Compound; Space group; Case; Functional; Remark; Result
VTaSi; P-62m; neutral Si_V center, 27-atom supercell; PBEsol+DMFT; -; "maximum dynamically screened moment of a d shell in the paramagnetic state 0.468 μB; highest instantaneous on-site magnetic moment of the d electrons 1.897 μB"
ZnCu5O8; I-4m2; -; PBEsol+DMFT; -; "maximum dynamically screened moment of a d shell in the paramagnetic state 0.844 μB; highest instantaneous on-site magnetic moment of the d electrons 1.157 μB"
Ni3GaTe2; -; sheet; PBEsol+DMFT; -; "maximum dynamically screened moment of a d shell in the paramagnetic state 0.089 μB; highest instantaneous on-site magnetic moment of the d electrons 0.999 μB"
Ni5Ir; Amm2; -; PBEsol+DMFT; -; "maximum dynamically screened moment of a d shell in the paramagnetic state 0.419 μB; highest instantaneous on-site magnetic moment of the d electrons 1.060 μB; quasiparticle mass enhancement 1.991"
AlNi5Pt6(100) surface; C2/m; 6.5 Å thin film; PBEsol+DMFT; -; "maximum dynamically screened moment of a d shell in the paramagnetic state 0.632 μB; highest instantaneous on-site magnetic moment of the d electrons 1.073 μB; quasiparticle mass enhancement 2.808"
In2Au2Ni3; R-3m; -; PBEsol+DMFT; -; "maximum dynamically screened moment of a d shell in the paramagnetic state 0.102 μB; highest instantaneous on-site magnetic moment of the d electrons 0.970 μB; quasiparticle mass enhancement 1.366"
Rh2LaP2(100) surface; P4/nmm; 6.2 Å thin film; PBEsol+DMFT; -; "maximum dynamically screened moment of a d shell in the paramagnetic state 0.059 μB; highest instantaneous on-site magnetic moment of the d electrons 1.214 μB; quasiparticle mass enhancement 1.060"
AlFe2Si; Pm-3m; neutral V_Si center (site 2 of 2), 32-atom supercell; PBEsol+DMFT; -; "maximum dynamically screened moment of a d shell in the paramagnetic state 0.664 μB; highest instantaneous on-site magnetic moment of the d electrons 1.757 μB"
Co5NiB2; Pmn21; P substituting for B (site 2 of 2), 1 in 8; PBEsol+DMFT; -; "maximum dynamically screened moment of a d shell in the paramagnetic state 0.549 μB; highest instantaneous on-site magnetic moment of the d electrons 1.520 μB"
NiCdF4; Cmmm; -; PBEsol+DMFT; -; "maximum dynamically screened moment of a d shell in the paramagnetic state 1.938 μB; highest instantaneous on-site magnetic moment of the d electrons 1.954 μB"
Pr2CuO4 (praseodymium cuprate); I4/mmm; (100)-oriented surface, 5.9 Å thin film; PBEsol+DMFT; -; "maximum dynamically screened moment of a d shell in the paramagnetic state 0.171 μB; highest instantaneous on-site magnetic moment of the d electrons 0.849 μB; quasiparticle mass enhancement 1.024"
AlTiN(100) surface; I-4m2; 4.2 Å thin film; PBEsol+DMFT; -; "maximum dynamically screened moment of a d shell in the paramagnetic state 0.703 μB; highest instantaneous on-site magnetic moment of the d electrons 1.646 μB; quasiparticle mass enhancement 1.936"
Pt5Fe; C2/m; -; PBEsol+DMFT; -; "maximum dynamically screened moment of a d shell in the paramagnetic state 2.869 μB; highest instantaneous on-site magnetic moment of the d electrons 3.007 μB"
MoMgN2; P6_3/mmc; Sn_Mo center, sublattice concentration 1/8; PBEsol+DMFT; -; "maximum dynamically screened moment of a d shell in the paramagnetic state 0.089 μB; highest instantaneous on-site magnetic moment of the d electrons 1.681 μB"
CrTa2Se4Te2; P3m1; -; PBEsol+DMFT; not the ground state; "maximum dynamically screened moment of a d shell in the paramagnetic state 1.687 μB; highest instantaneous on-site magnetic moment of the d electrons 2.638 μB"
Pd3Co5; I4/mmm; Ni_Co center (next to 8 Co and 4 Pd), dopant: Ni, 20%; PBEsol+DMFT; -; "maximum dynamically screened moment of a d shell in the paramagnetic state 1.649 μB; highest instantaneous on-site magnetic moment of the d electrons 1.893 μB"